Calculated properties

r2SCAN+rVV10 gives orthorhombic CuY2S in Cmcm a shear modulus of 40 GPa and an elastic modulus of 105 GPa.

PBEsol gives Pt3Bi4Te2 in P21 a shear modulus of 36 GPa and an elastic modulus of 96 GPa.

r2SCAN gives triclinic Mn4CaO8 in P-1 a shear modulus of 49 GPa and an elastic modulus of 127 GPa.

r2SCAN predicts that monoclinic tristrontium aluminate (Sr3Al2O6) in C2/c has a shear modulus of 42 GPa and an elastic modulus of 105 GPa.

r2SCAN predicts that hexagonal Lu5Si3N in P6_3/mcm has a shear modulus of 73 GPa and an elastic modulus of 176 GPa.

r2SCAN predicts that X1-Sm2SiO5 has a shear modulus of 59 GPa and an elastic modulus of 154 GPa.

r2SCAN predicts that trigonal BiKGeTe3 in P3m1 has a shear modulus of 20 GPa and an elastic modulus of 49 GPa.

r2SCAN+rVV10 gives monoclinic In3Te2Se2 in C2/m a shear modulus of 24 GPa and an elastic modulus of 62 GPa.